a-InGaZnO₄ (low density, 4.75 g/cc), O atom (bonded to 1 In and 2 Ga; 2.91 Å from the defect) at an O vacancy holding one H (charge -1; as H on metal; the missing O was bonded to 1 In, 1 Ga and 2 Zn; nearest metals Zn at 1.7 Å, Ga at 2.0 Å, Zn at 2.3 Å, In at 2.5 Å and Zn at 3.2 Å)
functional: HSE06 on r2SCAN geometries
remark: such values missed their lab check; a learned potential made the glass; it may ionize in a larger cell; metals trap two of the electrons, and in HSE06 such forms are almost never as stable as charge +1
oxygen-17 quadrupolar coupling C_Q: 6.28 MHz

amorphous Ga₂O₃ (a-Ga₂O₃), O atom (bonded to 3 Ga; 2.68 Å from the defect) (the higher in coupling of 2 such) at an O vacancy holding one H (charge -1; as H on metal; the missing O was bonded to 3 Ga; nearest metals Ga at 1.6 Å, Ga at 1.6 Å, Ga at 2.1 Å, Ga at 3.3 Å and Ga at 3.4 Å)
functional: LAK on r2SCAN geometries
remark: such values missed their lab check; a learned potential made the glass; metals trap two of the electrons, and in HSE06 such forms are almost never as stable as charge +1
oxygen-17 quadrupolar coupling C_Q: 6.41 MHz

amorphous In-Zn oxide (In:Zn = 1:2), O atom (bonded to 4 Zn at 1.92 to 2.01 Å), defect-free, quenched sample 2
functional: HSE06 on r2SCAN geometries
remark: such values missed their lab check; a learned potential made the glass
oxygen-17 quadrupolar coupling C_Q: 2.25 MHz

amorphous 1:3:2 indium-gallium-zinc oxide, O atom (bonded to 2 Ga and 1 Zn; 3.72 Å from the defect) at interstitial H (charge -1; as a hydroxyl; nearest metals Zn at 2.4 Å, In at 2.7 Å, Ga at 2.7 Å, Zn at 2.7 Å and In at 2.8 Å)
functional: LAK on r2SCAN geometries
remark: such values missed their lab check; a learned potential made the glass; metals trap two of the electrons, and in HSE06 such forms are almost never as stable as charge +1; includes a lasting rearrangement of the glass
oxygen-17 quadrupolar coupling C_Q: -2.92 MHz

amorphous In-Ga-Zn oxide (In:Ga:Zn = 1:4:1), O atom (bonded to 3 Ga; 3.71 Å from the defect) at interstitial H (charge -1; as a hydroxyl; nearest metals Ga at 2.4 Å, Zn at 2.5 Å, Zn at 2.5 Å, Ga at 2.8 Å and In at 3.0 Å)
functional: HSE06 on r2SCAN geometries
remark: such values missed their lab check; a learned potential made the glass; it may ionize in a larger cell; metals trap two of the electrons, and in HSE06 such forms are almost never as stable as charge +1
oxygen-17 quadrupolar coupling C_Q: 4.99 MHz

amorphous In-Ga-Zn oxide (In:Ga:Zn = 2:1:2), O atom (bonded to 2 In and 1 Zn; 3.45 Å from the defect) at an O vacancy (charge +2; the missing O was bonded to 3 In and 1 Zn; nearest metals In at 2.1 Å, Zn at 2.1 Å, In at 2.3 Å, In at 2.7 Å and In at 3.3 Å)
functional: r²SCAN
remark: such values missed their lab check; a learned potential made the glass
oxygen-17 quadrupolar coupling C_Q: 5.13 MHz
asymmetry parameter η of the electric field gradient tensor: 0.43

amorphous 5:1:3 indium-gallium-zinc oxide, O atom (bonded to 2 In, 1 Ga and 1 Zn at 1.98 to 2.18 Å), defect-free, melt-quenched sample 3
functional: HSE06 on r2SCAN geometries
remark: such values missed their lab check; a learned potential made the glass
oxygen-17 quadrupolar coupling C_Q: 1.73 MHz

a-InGaO (In:Ga = 3:1), O atom (bonded to 3 In and 1 Ga at 2.07 to 2.26 Å), defect-free, melt-quenched sample 2
functional: r²SCAN
remark: such values missed their lab check; a learned potential made the glass
oxygen-17 quadrupolar coupling C_Q: -2.30 MHz
asymmetry parameter η of the electric field gradient tensor: 0.26

amorphous In-Ga-Zn oxide (In:Ga:Zn = 1:1:2), O atom (bonded to 3 Zn; 3.03 Å from the defect) at interstitial H (charge -1; as H on metal; nearest metals Zn at 1.7 Å, Zn at 1.8 Å, Ga at 2.2 Å, Zn at 2.9 Å and Zn at 3.1 Å)
functional: LAK on r2SCAN geometries
remark: such values missed their lab check; a learned potential made the glass; usually not the lowest form at this charge; includes a lasting rearrangement of the glass
oxygen-17 quadrupolar coupling C_Q: 4.47 MHz

amorphous 2:3:1 indium-gallium-zinc oxide, O atom (bonded to 1 In, 1 Ga and 2 Zn at 1.90 to 2.22 Å), defect-free, melt-quenched sample 2
functional: r2SCAN with semicore states
remark: such values missed their lab check; a learned potential made the glass
oxygen-17 quadrupolar coupling C_Q: 1.72 MHz

a-GaZnO (Ga:Zn = 5:1), O atom (bonded to 2 Ga and 1 Zn at 1.82 to 2.00 Å), defect-free, melt-quenched sample 1
functional: LAK on r2SCAN geometries
remark: such values missed their lab check; a learned potential made the glass
oxygen-17 quadrupolar coupling C_Q: 5.12 MHz

amorphous 2:1:1 indium-gallium-zinc oxide, O atom (bonded to 3 In and 1 Zn; 3.19 Å from the defect) at an O vacancy holding one H (charge -1; as H on metal; the missing O was bonded to 1 Ga and 2 Zn; nearest metals Zn at 1.6 Å, Ga at 1.6 Å, Zn at 2.2 Å, Zn at 2.6 Å and In at 3.3 Å)
functional: r²SCAN
remark: such values missed their lab check; a learned potential made the glass; the structure isn't a minimum in HSE06; it may ionize in a larger cell; metals trap two of the electrons, and in HSE06 such forms are almost never as stable as charge +1
oxygen-17 quadrupolar coupling C_Q: 4.79 MHz
asymmetry parameter η of the electric field gradient tensor: 0.40

amorphous 5:1:6 indium-gallium-zinc oxide, O atom (bonded to 1 In and 2 Zn; 2.84 Å from the defect) at an O vacancy holding one H (charge -1; as H on metal; the missing O was bonded to 1 In and 3 Zn; nearest metals Zn at 1.6 Å, Zn at 1.8 Å, In at 2.0 Å, Zn at 2.2 Å and Zn at 3.1 Å)
functional: HSE06 on r2SCAN geometries
remark: such values missed their lab check; a learned potential made the glass; it may ionize in a larger cell; metals trap two of the electrons, and in HSE06 such forms are almost never as stable as charge +1
oxygen-17 quadrupolar coupling C_Q: -3.52 MHz

amorphous 1:1:4 indium-gallium-zinc oxide, O atom (bonded to 2 In and 1 Zn at 1.88 to 2.06 Å), defect-free, melt-quenched sample 3
functional: LAK on r2SCAN geometries
remark: such values missed their lab check; a learned potential made the glass
oxygen-17 quadrupolar coupling C_Q: 2.97 MHz

amorphous 3:1:1 indium-gallium-zinc oxide, O atom (bonded to 2 In, 1 Ga and 1 Zn; 2.87 Å from the defect) at an O vacancy (charge 0; the missing O was bonded to 1 In and 2 Ga; nearest metals Ga at 1.6 Å, In at 1.7 Å, Ga at 2.4 Å, Zn at 2.6 Å and In at 3.4 Å)
functional: HSE06 on r2SCAN geometries
remark: such values missed their lab check; a learned potential made the glass
oxygen-17 quadrupolar coupling C_Q: 3.19 MHz

amorphous Ga-Zn oxide (Ga:Zn = 2:1), O atom (bonded to 2 Ga and 2 Zn; 3.95 Å from the defect) at interstitial H (charge -1; as a hydroxyl; nearest metals Ga at 2.4 Å, Ga at 2.4 Å, Ga at 2.5 Å, Ga at 2.5 Å and Ga at 2.6 Å)
functional: LAK on r2SCAN geometries
remark: such values missed their lab check; a learned potential made the glass; metals trap two of the electrons, and in HSE06 such forms are almost never as stable as charge +1
oxygen-17 quadrupolar coupling C_Q: 1.60 MHz